DFT results

rhombohedral Zr₂GaC (R3m, #160), (112̄0)-oriented surface, t_film = 8.2 Å / HISS / density of states within about 0.2 eV of the Fermi level: 0.482 states/eV per atom
orthorhombic Ag₃Cu₇ (Pmmm, #47) / WC / density of states within about 0.2 eV of the Fermi level: 0.289 states/eV per atom
Sr3Ca5 (R-3m), (11-20) surface, 4.0 Å film / DFT-PBEsol (remark: doubtful) / density of states within about 0.2 eV of the Fermi level: 1.734 states/eV per atom
monoclinic Fe₂Ir₅Ni₂ (C2/m, #12), (100)-oriented surface, t_film = 10.5 Å / DFT-HSE06 (remark: not the ground state) / density of states within about 0.2 eV of the Fermi level: 0.403 states/eV per atom / spin polarisation near the Fermi level: -15.29 % / largest spin moment on one atom: 3.548 μB
TiCoNiCu, (110)-oriented film, thickness ≈ 8 Å, Al substituted for the outermost Cu / DFT-HSE06 / density of states within about 0.2 eV of the Fermi level: 0.244 states/eV per atom
hexagonal Sc₄InC₂S (P6̄m2, #187), (112̄0)-oriented surface, t_film = 8.4 Å / DFT-PBEsol (remark: doubtful) / density of states within about 0.2 eV of the Fermi level: 0.406 states/eV per atom
Sr2AuCu (P21/m), (100) surface, 11.5 Å film / SOGGA / density of states within about 0.2 eV of the Fermi level: 0.492 states/eV per atom
monoclinic MoVSeTe₃ (C2/m, #12), 2D sheet, thickness 1 layer / rVV10 / density of states within about 0.2 eV of the Fermi level: 0.570 states/eV per atom / spin polarisation near the Fermi level: -24.44 % / largest spin moment on one atom: 0.737 μB
tetragonal YCu₄ (I4/mmm, #139), (001)-oriented surface, t_film = 8.9 Å / DFT-PBEsol / density of states within about 0.2 eV of the Fermi level: 0.561 states/eV per atom
monoclinic PtNi₃Si₄ (P2₁/m, #11), (010)-oriented surface, t_film = 8.5 Å / vdW-DF-cx / density of states within about 0.2 eV of the Fermi level: 0.326 states/eV per atom
tetragonal Ir₄Co₅ (I4/mmm, #139), (100)-oriented surface, t_film = 7.7 Å / DFT-r2SCAN / density of states within about 0.2 eV of the Fermi level: 1.130 states/eV per atom / spin polarisation near the Fermi level: -28.66 % / largest spin moment on one atom: 2.157 μB
Ba6Au2Al (Fmmm), (100) surface, 5.7 Å film / DFT-PBEsol / density of states within about 0.2 eV of the Fermi level: 1.177 states/eV per atom
rhombohedral RhMn₃Te₈ (R3̄m, #166), 2D sheet, thickness of 2 layers / DFT-HSE06 / density of states within about 0.2 eV of the Fermi level: 0.298 states/eV per atom / spin polarisation near the Fermi level: 53.23 % / largest spin moment on one atom: 3.922 μB
RuPtNiAl3 (P4mm) / DFT-PBEsol / density of states within about 0.2 eV of the Fermi level: 0.293 states/eV per atom / shear modulus (Hill average): 92.37 GPa / Young's modulus (Hill average): 239.7 GPa / elastic constant C11: 273.4 GPa / elastic constant C12: 175.7 GPa / elastic constant C13: 132.7 GPa
Pd8Au2Te (C2/m), (110) surface, 7.8 Å film / optB88-vdW / density of states within about 0.2 eV of the Fermi level: 0.974 states/eV per atom
orthorhombic MgTi₄N₅ (Immm, #71) / BEEF-vdW / density of states within about 0.2 eV of the Fermi level: 0.334 states/eV per atom
tetragonal Hf₅Mn₄Fe (P4/mmm, #123), (110)-oriented surface, t_film = 8.8 Å / DFT-r2SCAN / density of states within about 0.2 eV of the Fermi level: 0.897 states/eV per atom / spin polarisation near the Fermi level: -34.93 % / largest spin moment on one atom: 3.644 μB
MgSc4Ag, (101) film, about 13 Å thick, with Y for the outermost Sc / DFT-PBEsol / density of states within about 0.2 eV of the Fermi level: 1.633 states/eV per atom
tetragonal TiNi₂Ga (P4/mmm, #123), (110)-oriented surface, t_film = 4.3 Å / DFT-HSE06 / density of states within about 0.2 eV of the Fermi level: 0.457 states/eV per atom
Sc2Pd4ZnIn (R-3m), (10-10) surface, 6.5 Å film / GAM / density of states within about 0.2 eV of the Fermi level: 0.633 states/eV per atom
orthorhombic Ag₅Sn (Cmmm, #65), (010)-oriented surface, t_film = 18.1 Å / DFT-r2SCAN / density of states within about 0.2 eV of the Fermi level: 0.343 states/eV per atom
1T-tantalum ditelluride (P3̄m1, #164) / rVV10 / density of states within about 0.2 eV of the Fermi level: 0.647 states/eV per atom / mean Fermi velocity: 4.759 10⁵ m/s
orthorhombic Rh₅Al (Cmmm, #65), (100)-oriented surface, t_film = 11.3 Å / DFT-HSE06 / density of states within about 0.2 eV of the Fermi level: 0.828 states/eV per atom
hexagonal CaScB₄ (P6/mmm, #191), (112̄0)-oriented surface, t_film = 9.5 Å / DFT-PBEsol / density of states within about 0.2 eV of the Fermi level: 0.246 states/eV per atom